Formula, System, Method, Remark, Result
rock-salt MgO, "Cr replacing Mg, in its lowest form at each charge", DD-r²SCAN, not checked against measurements, "E(+/0) - E_VBM 5.57 eV; dε(+1/0)/dP, referenced to the VBM 25 meV/GPa; pressure coefficient of the depth of the (+1/0) charge transition level below the conduction band edge 40 meV/GPa"
clean tungsten (110) surface, "H2 adsorbed on a full inhibitor layer of butanal (bound by butanal → C4H7O* + ½ H2; 4.0 per nm²), 1.48 nm² cell", r²SCAN+rVV10, -, "adsorption-induced dipole moment per cell, positive if its positive end points away from the surface 0.01 e Å; work function change upon adsorption -0.01 eV; zero-point energy correction to the adsorption energy 0.06 eV; ΔS_ads (harmonic, 250 °C, 1 bar) -77 J/(mol K)"
Al_Sn point defect in suspended monolayer 1T-SnS2, -, HSE06, "such sites, shapes and spins missed their lab check", "overall spin moment when the charge is 0 1 μ_B; d_min(Al–S) in charge state 0 2.37 angstrom; Bader partial charge on the Al atom, cell charge 0 2.35 e; overall spin moment when the charge is -1 0.0 μ_B; d_min(Al–S) in charge state -1 2.47 angstrom; Bader partial charge on the Al atom, cell charge -1 2.34 e"
Cl on O's site in amorphous InGaZnO4, "at an O site originally bonded to Ga at 1.93 Å, Zn at 1.95 Å, Ga at 1.97 Å, Fermi level at the conduction band minimum, against ½Cl2 and ½O2", DD-PBE0, a learned potential made the glass; not checked against measurements; one site in one model, ΔEf (charge +1) 1.23 eV
Ru(CH2CHCHCH2)(ads) → Ru(ads) + CH2CHCHCH2(ads) on Ru(0001), -, harmonic transition-state theory on rev-vdW-DF2, this method missed its lab check on barriers, "log10 k_fwd (s⁻¹) at 200 °C 8.5; log10 k_fwd (s⁻¹) at 300 °C 9.2; log10 k_fwd (s⁻¹) at 400 °C 9.7; log₁₀(k_−1/s⁻¹), reverse step, per site with θ = 1 for each reacting adsorbate, T = 300 °C 7.3"
a-SiO2 with F coverage of 4.1 nm⁻², "Mo atom (in Cl3MoO; bonded to O and 3 Cl, and to O of the surface) of reacted MoOCl4 (split into Cl3MoO (on O) and Cl (on Si)), coverage 0.69 per nm²", r²SCAN+rVV10, "one small patch, and a learned potential made the glass; the surface is metastable, as it has a lower form; other products may be lower", d(Mo–O) 1.65 angstrom; smallest bond length d(Mo–Cl) 2.28 angstrom; Mo-Cl bond length (max) 2.31 angstrom; Mo(adsorbate)-O(surface) bond distance 1.88 angstrom; vertical distance above the highest heavy atom of the adsorbate-free surface 1.1 angstrom
a-InGaZnO (In:Ga:Zn = 2:1:2), "In atom (bonded to 6 O; 2.88 Å from the defect) at interstitial H (charge -1; as a hydroxyl; nearest metals Ga at 2.3 Å, In at 2.4 Å, In at 2.6 Å, Zn at 2.7 Å and In at 2.9 Å)", LAK on r²SCAN geometries, "such values missed their lab check, which had only other elements; a learned potential made the glass; metals trap two of the electrons, and in HSE06 such forms are almost never as stable as charge +1", ¹¹⁵In quadrupolar coupling constant C_Q 152 MHz
surface reaction COOH_ads → CO_ads + OH_ads at the Al/Ni-terminated (110) surface of NiAl, -, harmonic transition-state theory on r²SCAN+rVV10//rev-vdW-DF2, the same calculation in rev-vdW-DF2 missed its lab check on barriers, "log10 k_fwd (s⁻¹) at 200 °C 7.4; log10 k_fwd (s⁻¹) at 300 °C 8.4; log10 k_fwd (s⁻¹) at 400 °C 9.1; log₁₀(k_−1/s⁻¹), reverse step, per site with θ = 1 for each reacting adsorbate, T = 300 °C 0.7"